| Formula | Symmetry | Functional | Result |
|---|---|---|---|
| Sr16Co7ScNb8O48 | Fm-3m | hybrid DFT (HSE06) | density 5.93 g/cm^3; energy above the lowest-energy combination of other phases 6 meV atom⁻¹ |
| Ag12Zn11In12HfSe36 | P1 | r2SCAN+rVV10 | density 5.71 g/cm^3; energy above the lowest-energy combination of other phases 64 meV atom⁻¹; cohesive energy (E_coh) 3.25 eV atom⁻¹ |